Calculated properties

## Na2LaYS4 (sodium lanthanum yttrium sulfide) (space group P2/m)
PBEsol results
E_f: -1.9 eV per atom